Crystal & Symmetry & System & Theory & Remark & Result \\
\hline
the reaction NH3* + I* → NH2* + HI* on N/Ti-terminated TiN(100) & - & - & RPBE//rev-vdW-DF2 & not checked against measurements & ΔE of reaction with adsorbates at infinite separation 1.97 eV \\
c-Si & - & Ti interstitial, charge +2, spin 1, about C3v symmetry, nucleus: Si with 4 Si at 2.36 to 2.47 Å and 1 Ti at 2.74 Å, 2.74 Å from the atom with the most spin, mean of 3 alike & DD-PBE0 on HSE06 geometries & the isotropic part lacks core polarization & A_iso(²⁹Si) 4.10 MHz; anisotropic part b of the silicon-29 hyperfine interaction (where A∥ = a + 2b) -1.62 MHz \\
amorphous SiO2 film surface with an areal OH density of 4.1/nm² & - & reaction OH* + Hhfac → hfac* + H2O (Hhfac = hexafluoroacetylacetone (enol)), 1.45 nm² surface unit cell & r2SCAN+rVV10 & one patch of a glass that a learned potential made; the slab has a lower form & length of the Si-O bond created by the reaction, measured in the product 1.65 angstrom \\
F-doped Σ3 (112)[1-10] symmetric tilt grain boundary of fcc Cu & - & on an Cu site in the boundary plane, one solute per 0.63 nm² & r2SCAN & this method missed its lab check & solute binding energy relative to a substitutional site in bulk Cu, negative if bound -0.47 eV \\
formation of Co(C2H5)I(CO)3 from Co(CO)3 and CH3CH2I by gas-phase oxidative addition & - & - & ωB97X-D3(BJ) & the path may end in a higher isomer of the product & reaction entropy ΔSr (298 K, 1 bar) -161.7 J/(mol K); ZPE correction to ΔH_rxn 2.7 kJ mol⁻¹ \\
wurtzite AlN with Zn on 8.33% of the cation sites and Si on 8.33% of the cation sites & - & stress-free, one quasi-random Al40Zn4Si4N48 cell, uniform polarization reversal through the layered hexagonal structure & PBEsol & not checked against measurements & ferroelectric switching barrier 222.3 meV per formula unit; energy difference between the reversed and initial states at fixed dopant positions 0.6 meV per formula unit; spontaneous polarization Ps (half the switched charge along c) 135.5 μC/cm2 \\
amorphous Si3N4 with 4.3 NH2 and 4.3 NH per nm² & - & reaction [C2H2N3]* + MoCl5 → Cl* + [C2H2N3]MoCl4 at a full inhibitor layer of 1,2,4-triazole (bound by triazole + NH2* → C2H2N3* + NH3; 3.4 per nm²), 1.16 nm² cell, gas at 10 Pa & transition-state theory on rev-vdW-DF2//r2SCAN+rVV10 & not checked against measurements; from a constrained structure, not a true saddle; its edge-sharing tetrahedra may be unusually reactive; one patch of a glass that a learned potential made; the slab has a lower form; with estimated vibrations & log10 of the net rate per site in s⁻¹ at 250 °C, for this reaction in the absence of competing ones -12.3; log10 of the net rate per site in s⁻¹ at 400 °C, for this reaction in the absence of competing ones -10.0; log10 of the net rate per site in s⁻¹ at 550 °C, for this reaction in the absence of competing ones -8.6 \\
InGaZnO4 & P2/m & Ir on Ga's site, Ga and Zn ordered in rows, charge +3, spin 1/2, about Cs symmetry, nucleus: In with 6 O at 2.15 to 2.23 Å, 4.87 Å from the atom with the most spin & HSE06 & the isotropic part lacks core polarization & smallest-magnitude principal value of the ¹¹⁵In hyperfine tensor -12.6 MHz; intermediate-magnitude principal value of the ¹¹⁵In hyperfine tensor -12.6 MHz; principal ¹¹⁵In hyperfine coupling constant of largest magnitude -13.1 MHz \\
step N2H4* + O* → NH2NH* + OH* on Mo(110) with a preadsorbed O coverage of 6.2 nm⁻² & - & 1.12 nm² surface supercell & rev-vdW-DF2 & this method missed its lab check on clean surfaces' barriers & barrier height from the separately adsorbed reactants 0.80 eV; reverse barrier referenced to the products adsorbed separately 1.33 eV; difference in gas-referenced transition-state energy between the covered and clean surfaces (covered − clean) 0.51 eV \\
Zn_Hf defect near the interface between amorphous HfO2 and the amorphous In3GaZn2O8 beneath it & - & site in the amorphous HfO2 film, 5.8 Å off interface 2, CN = 6 (O) & r2SCAN & one site in one model; shallow levels aren't counted & equilibrium trap charge state with EF at Ev of a-In3GaZn2O8 0.00 e; equilibrium charge state at EF = EC in a-In3GaZn2O8 -2 e \\
the gas-phase reaction GaMe2(NiPr2) → GaMe2 + NiPr2 & - & - & a collision-limit estimate on CCSD(T)//PBE0-D3(BJ) & not checked against measurements & upper bound on log10(k∞/s⁻¹) at 200 °C -17.4; upper bound on log10(k∞/s⁻¹) at 300 °C -10.9; upper bound on log10(k∞/s⁻¹) at 400 °C -6.4 \\
amorphous Al2O3 film surface with an areal OH density of 7.2/nm² & - & reaction O-H* + MoO2Cl2 → O-MoO2Cl* + HCl at a full inhibitor layer of phenol (bound by phenol + OH* → C6H5O* + H2O; 3.6 per nm²), 1.11 nm² surface unit cell & rev-vdW-DF2//r2SCAN+rVV10 & not checked against measurements; one patch of a glass that a learned potential made; the slab has a lower form & final-state energy with products adsorbed, relative to reactants at infinite separation 0.41 eV \\